With r²SCAN+rVV10 with HSE06 band edges, we obtain for a substitutional Hf impurity at the Y site in diyttrium tritelluride (space group R-3m, No. 166) (in the growth limit that most favours this defect) (remark: further charges may be stable) a defect formation energy of the +1 charge state for E_F at the valence band edge of -0.15 eV and a defect formation energy of the 0 charge state for E_F at the valence band edge of 1.29 eV.
Calculations on Cd on S's site in zinc-blende CdS (space group F-43m) (in the growth that favours it most) with r²SCAN with HSE06 band edges yield a defect formation energy of the +2 charge state for E_F at the valence band edge of -0.97 eV.
Calculations on a vacant S site in kesterite CZGeS (in the growth limit that most favours this defect) with r²SCAN with HSE06 band edges (remark: further charges may be stable) yield a defect formation energy of the +2 charge state for E_F at the valence band edge of 2.31 eV and a defect formation energy of the 0 charge state for E_F at the valence band edge of 1.54 eV.
Calculations on a Cd interstitial in ordered Hg0.25Cd0.75Se (space group P-43m, No. 215) (in the growth limit that most favours this defect) with r²SCAN+rVV10 with HSE06 band edges (remark: further charges may be stable) yield a defect formation energy of the +2 charge state for E_F at the valence band edge of -0.31 eV, a defect formation energy of the +1 charge state for E_F at the valence band edge of 0.72 eV and a defect formation energy of the 0 charge state for E_F at the valence band edge of 1.78 eV.